{"formula": "tetragonal HfPdTaTi (110) surface", "sg": "No. 99", "case": "9.1-Å-thick slab", "xc": "r2SCAN+SOC", "remark": "doubtful: it includes the strain energy of another functional's geometry", "specific surface energy [J m⁻²]": 2.10}
{"formula": "PbBiO2Cl", "sg": "Cmcm", "case": "(110) surface, 5.1 Å film", "xc": "PBEsol", "specific surface energy [J m⁻²]": 0.39}
{"formula": "tetragonal Co3Cu (110) surface", "sg": "No. 123", "case": "8.7-Å-thick slab", "xc": "MEAM (force field)", "specific surface energy [J m⁻²]": 1.95}
{"formula": "tetragonal La2Sr (110) surface", "sg": "No. 139", "case": "13.2-Å-thick slab", "xc": "PBEsol", "specific surface energy [J m⁻²]": 0.67}
{"formula": "tetragonal Fe4P2Sc (001) surface", "sg": "No. 136", "case": "7.0-Å-thick slab", "xc": "r²SCAN", "remark": "doubtful", "specific surface energy [J m⁻²]": 1.84}
{"formula": "Tl3SeF", "sg": "P21/m", "case": "(010) surface, 4.2 Å film", "xc": "BEEF-vdW", "remark": "doubtful: it includes the strain energy of another functional's geometry", "specific surface energy [J m⁻²]": 0.07}
{"formula": "orthorhombic CuGe2Pd8 (001) surface", "sg": "No. 71", "case": "11.5-Å-thick slab", "xc": "r²SCAN", "specific surface energy [J m⁻²]": 1.46}
{"formula": "trigonal AsCuMg (11-20) surface", "sg": "No. 156", "case": "6.2-Å-thick slab", "xc": "HSE03", "remark": "doubtful: it includes the strain energy of another functional's geometry", "specific surface energy [J m⁻²]": 0.68}
{"formula": "tetragonal AlTi2W (110) surface", "sg": "No. 123", "case": "11.4-Å-thick slab", "xc": "rMS-RPBEl", "remark": "doubtful: it includes the strain energy of another functional's geometry", "specific surface energy [J m⁻²]": 2.33}
{"formula": "rhombohedral C3Mo2Zr2 (11-20) surface", "sg": "No. 160", "case": "6.3-Å-thick slab", "xc": "r2SCAN+SOC", "remark": "doubtful: it includes the strain energy of another functional's geometry", "specific surface energy [J m⁻²]": 2.55}
{"formula": "monoclinic Ca3Hf2N6Ta (100) surface", "sg": "No. 12", "case": "20.8-Å-thick slab", "xc": "SOGGA", "remark": "doubtful: it includes the strain energy of another functional's geometry", "specific surface energy [J m⁻²]": 1.22}
{"formula": "double perovskite IrLa2O6Zn (010) surface", "case": "11.5-Å-thick slab", "xc": "r2SCAN+D3(BJ)", "specific surface energy [J m⁻²]": 1.62}
{"formula": "orthorhombic antiperovskite OSiSr3 (100) surface", "case": "14.1-Å-thick slab", "xc": "SevenNet-l3i5+D3(BJ) (machine-learned potential)", "specific surface energy [J m⁻²]": 0.56}
{"formula": "AgCu", "sg": "P4/mmm", "case": "(110) surface, 8.2 Å film", "xc": "mBEEF", "remark": "doubtful: it includes the strain energy of another functional's geometry", "specific surface energy [J m⁻²]": 0.98}
{"formula": "ScPdGa", "sg": "Pnma", "case": "(001) surface, 11.2 Å film", "xc": "MACE-MPA-0 (machine-learned potential)", "specific surface energy [J m⁻²]": 1.48}
{"formula": "triclinic IrTe2 (100) surface", "case": "9.1-Å-thick slab", "xc": "HISS", "remark": "doubtful: it includes the strain energy of another functional's geometry", "specific surface energy [J m⁻²]": 0.95}